{"compound": "C4H10N8O8", "space_group": "P21/c", "method": "r²SCAN+rVV10", "C 2p orbital occupancy per atom": 2.8, "occupied C 2p band center relative to the valence band maximum [eV]": -5.30, "H 1s orbital occupancy per atom": 0.6, "occupied H 1s band center relative to the valence band maximum [eV]": -6.20, "O 2p orbital occupancy per atom": 4.4, "occupied O 2p band center relative to the valence band maximum [eV]": -3.01}
{"compound": "EuZr4(PO4)6", "space_group": "R-3", "method": "r2SCAN", "P 3p orbital occupancy per atom": 1.0, "occupied P 3p band center relative to the valence band maximum [eV]": -8.96, "O 2p orbital occupancy per atom": 4.9, "occupied O 2p band center relative to the valence band maximum [eV]": -6.56}
{"compound": "Ga4Al5", "space_group": "Cmmm", "method": "r2SCAN", "Ga 4s orbital occupancy per atom": 1.2, "normalized first moment of the occupied Ga 4s projected density of states about E_F [eV]": -5.71, "Ga 4p orbital occupancy per atom": 2.0, "normalized first moment of the occupied Ga 4p projected density of states about E_F [eV]": -4.21, "Al 3p orbital occupancy per atom": 2.0, "normalized first moment of the occupied Al 3p projected density of states about E_F [eV]": -4.67}
{"compound": "InSbS4", "space_group": "P2/m", "method": "r²SCAN+rVV10", "S 3p orbital occupancy per atom": 4.5, "occupied S 3p band center relative to the valence band maximum [eV]": -2.27}
{"compound": "Nb4GaC2Sb", "space_group": "P-6m2", "method": "r2SCAN", "Nb 4d orbital occupancy per atom": 4.1, "normalized first moment of the occupied Nb 4d projected density of states about E_F [eV]": -3.30, "Ga 4s orbital occupancy per atom": 1.1, "normalized first moment of the occupied Ga 4s projected density of states about E_F [eV]": -6.41, "Ga 4p orbital occupancy per atom": 2.1, "normalized first moment of the occupied Ga 4p projected density of states about E_F [eV]": -2.73}
{"compound": "Fe4Te3Se", "space_group": "Imm2", "method": "r²SCAN+rVV10", "Fe 3d orbital occupancy per atom": 6.6, "normalized first moment of the occupied Fe 3d projected density of states about E_F [eV]": -3.38, "Te 5s orbital occupancy per atom": 1.9, "normalized first moment of the occupied Te 5s projected density of states about E_F [eV]": -11.71, "Te 5p orbital occupancy per atom": 4.5, "normalized first moment of the occupied Te 5p projected density of states about E_F [eV]": -3.26}
{"compound": "HfPd2Zn", "space_group": "Pmmn", "method": "r2SCAN", "Hf 5d orbital occupancy per atom": 3.1, "normalized first moment of the occupied Hf 5d projected density of states about E_F [eV]": -2.88, "Pd 4d orbital occupancy per atom": 9.3, "normalized first moment of the occupied Pd 4d projected density of states about E_F [eV]": -3.76, "Zn 3d orbital occupancy per atom": 9.9, "normalized first moment of the occupied Zn 3d projected density of states about E_F [eV]": -7.57}
{"compound": "Hf2Cu2Sn", "space_group": "Cmmm", "method": "r2SCAN", "Sn 5p orbital occupancy per atom": 3.1, "normalized first moment of the occupied Sn 5p projected density of states about E_F [eV]": -3.41}
{"compound": "Dy3Co2Ge4", "space_group": "C2/m", "method": "r2SCAN", "Dy 5d orbital occupancy per atom": 2.3, "normalized first moment of the occupied Dy 5d projected density of states about E_F [eV]": -2.67, "Co 3d orbital occupancy per atom": 7.9, "normalized first moment of the occupied Co 3d projected density of states about E_F [eV]": -2.09, "Ge 4s orbital occupancy per atom": 1.4, "normalized first moment of the occupied Ge 4s projected density of states about E_F [eV]": -8.98}
{"compound": "Sr4GeSe5", "space_group": "I4", "method": "r²SCAN+rVV10", "Ge 4s orbital occupancy per atom": 1.9, "occupied Ge 4s band center relative to the valence band maximum [eV]": -6.08, "Ge 4p orbital occupancy per atom": 1.9, "Se 4p orbital occupancy per atom": 5.3, "occupied Se 4p band center relative to the valence band maximum [eV]": -1.44}
{"compound": "Hf2RhGe2", "space_group": "C2/m", "method": "r2SCAN", "Hf 5d orbital occupancy per atom": 3.1, "normalized first moment of the occupied Hf 5d projected density of states about E_F [eV]": -2.57, "Rh 4d orbital occupancy per atom": 8.4, "normalized first moment of the occupied Rh 4d projected density of states about E_F [eV]": -3.20, "Ge 4s orbital occupancy per atom": 1.3, "normalized first moment of the occupied Ge 4s projected density of states about E_F [eV]": -9.75}
{"compound": "NiCoSb2S2", "space_group": "P21", "method": "r2SCAN", "Sb 5p orbital occupancy per atom": 3.0, "normalized first moment of the occupied Sb 5p projected density of states about E_F [eV]": -3.87, "S 3p orbital occupancy per atom": 4.6, "normalized first moment of the occupied S 3p projected density of states about E_F [eV]": -4.52}
{"compound": "Mg2PdBi", "space_group": "P4/mmm", "method": "r2SCAN", "Pd 4d orbital occupancy per atom": 9.7, "normalized first moment of the occupied Pd 4d projected density of states about E_F [eV]": -3.29, "Bi 6s orbital occupancy per atom": 1.9, "normalized first moment of the occupied Bi 6s projected density of states about E_F [eV]": -11.11, "Bi 6p orbital occupancy per atom": 3.8, "normalized first moment of the occupied Bi 6p projected density of states about E_F [eV]": -3.17}
{"compound": "TaNb14Sb", "space_group": "P4/mmm", "method": "r2SCAN", "Sb 5p orbital occupancy per atom": 3.4, "normalized first moment of the occupied Sb 5p projected density of states about E_F [eV]": -4.31}
{"compound": "Ru3Sn2S2", "space_group": "R-3m", "method": "r2SCAN", "S 3p orbital occupancy per atom": 4.3, "normalized first moment of the occupied S 3p projected density of states about E_F [eV]": -4.36}
{"compound": "Ba2In7Ge", "space_group": "P-4m2", "method": "r2SCAN", "Ba 5p orbital occupancy per atom": 6.0, "normalized first moment of the occupied Ba 5p projected density of states about E_F [eV]": -14.40, "In 5s orbital occupancy per atom": 1.1, "normalized first moment of the occupied In 5s projected density of states about E_F [eV]": -5.79, "In 5p orbital occupancy per atom": 2.2, "normalized first moment of the occupied In 5p projected density of states about E_F [eV]": -2.99}
{"compound": "AgGa5Sn", "space_group": "P4/mmm", "method": "r2SCAN", "Sn 5s orbital occupancy per atom": 1.4, "normalized first moment of the occupied Sn 5s projected density of states about E_F [eV]": -6.64, "Sn 5p orbital occupancy per atom": 2.3, "normalized first moment of the occupied Sn 5p projected density of states about E_F [eV]": -3.45}
{"compound": "HfTiZn4", "space_group": "F-43m", "method": "r2SCAN", "Hf 5d orbital occupancy per atom": 3.7, "normalized first moment of the occupied Hf 5d projected density of states about E_F [eV]": -1.99, "Ti 3d orbital occupancy per atom": 3.1, "normalized first moment of the occupied Ti 3d projected density of states about E_F [eV]": -1.23, "Zn 3d orbital occupancy per atom": 9.9, "normalized first moment of the occupied Zn 3d projected density of states about E_F [eV]": -7.56}
{"compound": "gallium fluoride", "space_group": "Pm-3m", "method": "r2SCAN", "Ga 4s orbital occupancy per atom": 0.4, "occupied Ga 4s band center relative to the valence band maximum [eV]": -5.65, "Ga 4p orbital occupancy per atom": 0.6, "occupied Ga 4p band center relative to the valence band maximum [eV]": -3.20, "F 2p orbital occupancy per atom": 5.6, "occupied F 2p band center relative to the valence band maximum [eV]": -1.58}
{"compound": "Ti3V3Sn2", "space_group": "R32", "method": "r2SCAN", "Ti 3d orbital occupancy per atom": 3.0, "normalized first moment of the occupied Ti 3d projected density of states about E_F [eV]": -1.49, "V 3d orbital occupancy per atom": 4.0, "normalized first moment of the occupied V 3d projected density of states about E_F [eV]": -1.46, "Sn 5s orbital occupancy per atom": 1.3, "normalized first moment of the occupied Sn 5s projected density of states about E_F [eV]": -8.48}
{"compound": "Cs2KMoBr6", "space_group": "Fm-3m", "method": "r²SCAN+U+rVV10", "Cs 5p orbital occupancy per atom": 6.0, "occupied Cs 5p band center relative to the valence band maximum [eV]": -6.98, "K 3p orbital occupancy per atom": 6.0, "occupied K 3p band center relative to the valence band maximum [eV]": -12.16, "Mo 4d orbital occupancy per atom": 4.6, "occupied Mo 4d band center relative to the valence band maximum [eV]": -2.37}
{"compound": "Ba12Sb5P2", "space_group": "C2/m", "method": "r²SCAN+rVV10", "Ba 5p orbital occupancy per atom": 6.0, "normalized first moment of the occupied Ba 5p projected density of states about E_F [eV]": -14.57, "Sb 5s orbital occupancy per atom": 1.8, "normalized first moment of the occupied Sb 5s projected density of states about E_F [eV]": -8.82, "Sb 5p orbital occupancy per atom": 5.0, "normalized first moment of the occupied Sb 5p projected density of states about E_F [eV]": -2.02}
{"compound": "ferric hypophosphite", "space_group": "R-3", "method": "r²SCAN+rVV10", "O 2p orbital occupancy per atom": 5.1, "occupied O 2p band center relative to the valence band maximum [eV]": -2.90}
{"compound": "ZnFe2(SeO3)4", "space_group": "Pc", "method": "r²SCAN+U", "Zn 3d orbital occupancy per atom": 9.9, "occupied Zn 3d band center relative to the valence band maximum [eV]": -4.62, "Fe 3d orbital occupancy per atom": 5.6, "occupied Fe 3d band center relative to the valence band maximum [eV]": -5.83, "Se 4p orbital occupancy per atom": 2.1, "occupied Se 4p band center relative to the valence band maximum [eV]": -4.89}
{"compound": "Sc2NiIn", "space_group": "P4/mmm", "method": "r2SCAN", "Sc 3d orbital occupancy per atom": 1.9, "normalized first moment of the occupied Sc 3d projected density of states about E_F [eV]": -2.02, "Ni 3d orbital occupancy per atom": 8.9, "normalized first moment of the occupied Ni 3d projected density of states about E_F [eV]": -2.10, "In 5s orbital occupancy per atom": 1.2, "normalized first moment of the occupied In 5s projected density of states about E_F [eV]": -5.98}
{"compound": "Cs2AcIO6", "space_group": "R-3m", "method": "r2SCAN", "Cs 5p orbital occupancy per atom": 5.9, "occupied Cs 5p band center relative to the valence band maximum [eV]": -6.94, "Ac 6d orbital occupancy per atom": 1.2, "occupied Ac 6d band center relative to the valence band maximum [eV]": -3.15, "Ac 5f orbital occupancy per atom": 0.5, "occupied Ac 5f band center relative to the valence band maximum [eV]": -2.52}
{"compound": "AcP2", "space_group": "Cc", "method": "r²SCAN+rVV10", "Ac 6d orbital occupancy per atom": 2.0, "Ac 5f orbital occupancy per atom": 0.5, "occupied Ac 5f band center relative to the valence band maximum [eV]": -2.93, "P 3p orbital occupancy per atom": 3.6, "occupied P 3p band center relative to the valence band maximum [eV]": -2.80}
{"compound": "Pd8Bi2As", "space_group": "C2/m", "method": "r2SCAN", "Pd 4d orbital occupancy per atom": 9.3, "normalized first moment of the occupied Pd 4d projected density of states about E_F [eV]": -2.75, "Bi 6s orbital occupancy per atom": 1.7, "normalized first moment of the occupied Bi 6s projected density of states about E_F [eV]": -11.21, "Bi 6p orbital occupancy per atom": 3.1, "normalized first moment of the occupied Bi 6p projected density of states about E_F [eV]": -3.96}
{"compound": "Sc3Au4Zn2In2", "space_group": "P-3m1", "method": "r2SCAN", "Sc 3d orbital occupancy per atom": 1.9, "normalized first moment of the occupied Sc 3d projected density of states about E_F [eV]": -2.05, "Au 5d orbital occupancy per atom": 9.6, "normalized first moment of the occupied Au 5d projected density of states about E_F [eV]": -5.10, "Zn 3d orbital occupancy per atom": 10, "normalized first moment of the occupied Zn 3d projected density of states about E_F [eV]": -7.36}
{"compound": "Ti3Mn2Pt", "space_group": "P4/mmm", "method": "r2SCAN", "Ti 3d orbital occupancy per atom": 2.9, "normalized first moment of the occupied Ti 3d projected density of states about E_F [eV]": -1.98, "Mn 3d orbital occupancy per atom": 6.0, "normalized first moment of the occupied Mn 3d projected density of states about E_F [eV]": -1.36, "Pt 5d orbital occupancy per atom": 8.9, "normalized first moment of the occupied Pt 5d projected density of states about E_F [eV]": -4.35}
{"compound": "Na2Mn2O3", "space_group": "P43212", "method": "r²SCAN+U", "Mn 3d orbital occupancy per atom": 5.2, "occupied Mn 3d band center relative to the valence band maximum [eV]": -2.72, "O 2p orbital occupancy per atom": 5.3, "occupied O 2p band center relative to the valence band maximum [eV]": -3.17}
{"compound": "PdAu2Ga4", "space_group": "C2/m", "method": "r2SCAN", "Pd 4d orbital occupancy per atom": 9.3, "normalized first moment of the occupied Pd 4d projected density of states about E_F [eV]": -3.57, "Au 5d orbital occupancy per atom": 9.5, "normalized first moment of the occupied Au 5d projected density of states about E_F [eV]": -5.25, "Ga 4s orbital occupancy per atom": 1.3, "normalized first moment of the occupied Ga 4s projected density of states about E_F [eV]": -6.14}